Simulation summary

compound, symmetry, case, functional, remark, highest zone-center phonon [cm⁻¹]
IrCu8, I4/mmm, +0.75% uniaxial strain along [110], PET-MAD-S 1.6 (machine-learned potential), without LO-TO splitting, 230
cubic AtClH8N2, #216, 3 GPa, r2SCAN+D3(BJ), without LO-TO splitting, 3247
tetragonal Al2MoPt3, #123, -, BEEF-vdW, without LO-TO splitting, 329
orthorhombic HfSi, #63, -, DFT-HSE06, without LO-TO splitting, 413